{"compound": "tetragonal P1 Pd1 S4 Tl1", "space_group": "No. 140", "method": "r2SCAN+rVV10 shifted to the HSE06 gap", "refractive index at 589 nm (E ⊥ c)": 2.41, "index of refraction for c-polarized light (589 nm)": 2.93}
{"compound": "C13H19AlCl2N2", "space_group": "C2/c", "method": "r2SCAN+rVV10 shifted to the HSE06 gap", "principal refractive index at 589 nm (axis close to the bc-plane normal)": 1.60, "index of refraction at 589 nm for light polarized 4° from the c-axis": 1.69, "RI at 589 nm (along b)": 1.72}
{"compound": "tetragonal Ba4 Cu1 O12 W2 Y1", "space_group": "No. 123", "method": "r2SCAN shifted to the HSE06 gap", "refractive index at 589 nm (E ⊥ c)": 2.32, "index of refraction for c-polarized light (589 nm)": 2.33}
{"compound": "monoclinic Fe1 K1 S1 Se1", "space_group": "No. 5", "method": "r2SCAN+rVV10 shifted to the HSE06 gap", "RI at 589 nm (along b)": 2.54, "refractive index at 589 nm for light polarized at 37° to a": 2.66, "index of refraction at 589 nm for light polarized 14° from the c-axis": 2.94}
{"compound": "rhombohedral As1 Cl4 P3 Sr8", "space_group": "No. 166", "method": "r2SCAN+rVV10 shifted to the HSE06 gap", "refractive index at 589 nm (E ⊥ c)": 2.63, "index of refraction for c-polarized light (589 nm)": 2.48}
{"compound": "NaZnAs", "space_group": "P4/nmm", "method": "r2SCAN shifted to the HSE06 gap", "refractive index at 589 nm (E ⊥ c)": 3.66, "index of refraction for c-polarized light (589 nm)": 3.40}
{"compound": "tetragonal H1 P1 Sr1 Zn1", "space_group": "No. 129", "method": "r2SCAN shifted to the HSE06 gap", "refractive index at 589 nm (E ⊥ c)": 2.97, "index of refraction for c-polarized light (589 nm)": 2.85}
{"compound": "Li3TeI", "space_group": "P21/m", "method": "r2SCAN+rVV10 shifted to the HSE06 gap", "index of refraction at 589 nm for light polarized 6° from the c-axis": 2.05, "principal refractive index at 589 nm (axis close to the bc-plane normal)": 2.07, "RI at 589 nm (along b)": 2.07}
{"compound": "monoclinic Rb2KTlI4 (rubidium potassium thallium iodide)", "space_group": "No. 10", "method": "r2SCAN shifted to the HSE06 gap with spin–orbit coupling", "principal refractive index at 589 nm (axis close to the bc-plane normal)": 1.93, "index of refraction at 589 nm for light polarized 3° from the c-axis": 1.94, "RI at 589 nm (along b)": 1.95}
{"compound": "Na3Np3HfS8", "space_group": "R-3m", "method": "r2SCAN shifted to the HSE06 gap", "refractive index at 589 nm (E ⊥ c)": 3.43, "index of refraction for c-polarized light (589 nm)": 2.31}
{"compound": "trigonal O6 Pt1 Te1 Zn1", "space_group": "No. 163", "method": "r2SCAN shifted to the HSE06 gap", "refractive index at 589 nm (E ⊥ c)": 2.36, "index of refraction for c-polarized light (589 nm)": 2.12}
{"compound": "TlMnIO6", "space_group": "P312", "method": "r2SCAN shifted to the HSE06 gap", "refractive index at 589 nm (E ⊥ c)": 2.25, "index of refraction for c-polarized light (589 nm)": 2.15}
{"compound": "orthorhombic Sr4Zr3O10 (strontium zirconium oxide)", "space_group": "No. 61", "method": "r2SCAN shifted to the HSE06 gap", "real part of the refractive index for E ∥ a at 589 nm": 1.99, "RI at 589 nm (along b)": 1.97, "index of refraction for c-polarized light (589 nm)": 1.99}
{"compound": "alpha-HgI2", "space_group": "P42/nmc", "method": "r2SCAN shifted to the HSE06 gap with spin–orbit coupling", "refractive index at 589 nm (E ⊥ c)": 2.65, "index of refraction for c-polarized light (589 nm)": 2.73, "lab value": "refractive index = 2.748 (at 589 nm, in the basal plane, red form), refractive index = 2.455 (at 589 nm, along c, red form)"}
{"compound": "tetragonal Cs2EuH4 (cesium europium hydride)", "space_group": "No. 139", "method": "r2SCAN+rVV10 shifted to the HSE06 gap", "refractive index at 589 nm (E ⊥ c)": 2.29, "index of refraction for c-polarized light (589 nm)": 2.05}
{"compound": "monoclinic C10H2F4", "space_group": "No. 14", "method": "r2SCAN+rVV10 shifted to the HSE06 gap", "refractive index at 589 nm for light polarized at 46° to a": 1.56, "RI at 589 nm (along b)": 1.84, "index of refraction at 589 nm for light polarized 35° from the c-axis": 2.36}
{"compound": "tetragonal FrEuCl3 (francium europium chloride)", "space_group": "No. 140", "method": "r2SCAN+rVV10 shifted to the HSE06 gap", "refractive index at 589 nm (E ⊥ c)": 1.71, "index of refraction for c-polarized light (589 nm)": 1.72}
{"compound": "CaLaCuTe3", "space_group": "Cmcm", "method": "r2SCAN+rVV10 shifted to the HSE06 gap", "real part of the refractive index for E ∥ a at 589 nm": 3.35, "RI at 589 nm (along b)": 3.55, "index of refraction for c-polarized light (589 nm)": 3.47}
{"compound": "Np2H4S", "space_group": "R-3m", "method": "r2SCAN shifted to the HSE06 gap", "refractive index at 589 nm (E ⊥ c)": 3.35, "index of refraction for c-polarized light (589 nm)": 2.96}
{"compound": "BaAgPuTe3", "space_group": "Cmcm", "method": "r2SCAN+rVV10 shifted to the HSE06 gap", "real part of the refractive index for E ∥ a at 589 nm": 2.85, "RI at 589 nm (along b)": 2.89, "index of refraction for c-polarized light (589 nm)": 2.96}
{"compound": "monoclinic NaCeScCl6 (sodium cerium scandium chloride)", "space_group": "No. 15", "method": "r2SCAN+U shifted to the HSE06 gap", "RI at 589 nm (along b)": 1.70, "index of refraction for c-polarized light (589 nm)": 1.74, "refractive index at 589 nm normal to the bc plane": 1.79}
{"compound": "Li2TcF6", "space_group": "P-31m", "method": "r2SCAN shifted to the HSE06 gap", "refractive index at 589 nm (E ⊥ c)": 1.61, "index of refraction for c-polarized light (589 nm)": 1.62}
{"compound": "rhombohedral CeBi2MnO6 (cerium bismuth manganese oxide)", "space_group": "No. 146", "method": "r2SCAN+U shifted to the HSE06 gap", "refractive index at 589 nm (E ⊥ c)": 2.46, "index of refraction for c-polarized light (589 nm)": 2.44}
{"compound": "orthorhombic C5H7Cl2N5O", "space_group": "No. 62", "method": "r2SCAN+rVV10 shifted to the HSE06 gap", "real part of the refractive index for E ∥ a at 589 nm": 1.95, "RI at 589 nm (along b)": 1.54, "index of refraction for c-polarized light (589 nm)": 1.90}
{"compound": "rhombohedral Cl2 H1 Pu1", "space_group": "No. 160", "method": "r2SCAN+rVV10 shifted to the HSE06 gap", "refractive index at 589 nm (E ⊥ c)": 2.09, "index of refraction for c-polarized light (589 nm)": 1.88}
{"compound": "monoclinic K3Al2P3 (potassium aluminum phosphide)", "space_group": "No. 11", "method": "r2SCAN+rVV10 shifted to the HSE06 gap", "principal refractive index at 589 nm (axis close to the bc-plane normal)": 2.54, "index of refraction at 589 nm for light polarized 8° from the c-axis": 2.67, "RI at 589 nm (along b)": 2.77}
{"compound": "Rb2AgAuCl6", "space_group": "I4/mmm", "method": "r2SCAN+rVV10 shifted to the HSE06 gap", "refractive index at 589 nm (E ⊥ c)": 1.11, "index of refraction for c-polarized light (589 nm)": 2.26}
{"compound": "LaBi3Te6", "space_group": "P21/m", "method": "r2SCAN shifted to the HSE06 gap with spin–orbit coupling", "refractive index at 589 nm for light polarized at 20° to a": 4.17, "RI at 589 nm (along b)": 4.30, "index of refraction at 589 nm for light polarized 41° from the c-axis": 4.37}
{"compound": "monoclinic I4 Nb1 O1 Tl1", "space_group": "No. 5", "method": "r2SCAN+rVV10 shifted to the HSE06 gap", "index of refraction at 589 nm for light polarized 25° from the c-axis": 2.48, "refractive index at 589 nm for light polarized at 41° to a": 2.90, "RI at 589 nm (along b)": 2.79}
{"compound": "tetragonal Cu1 Mg1 O10 Si4", "space_group": "No. 130", "method": "r2SCAN shifted to the HSE06 gap", "refractive index at 589 nm (E ⊥ c)": 1.61, "index of refraction for c-polarized light (589 nm)": 1.57}
{"compound": "monoclinic LiCuV4O12 (lithium copper vanadium oxide)", "space_group": "No. 5", "method": "r2SCAN shifted to the HSE06 gap", "index of refraction for c-polarized light (589 nm)": 2.38, "refractive index at 589 nm normal to the bc plane": 2.58, "RI at 589 nm (along b)": 2.63}
{"compound": "triclinic Br1 Dy1 Mo1 O4", "space_group": "No. 2", "method": "r2SCAN shifted to the HSE06 gap", "principal refractive index at 589 nm (9° from b)": 2.00, "refractive index at 589 nm for light polarized at 14° to a": 2.10, "refractive index (589 nm, nearly ⊥ ab plane)": 2.14}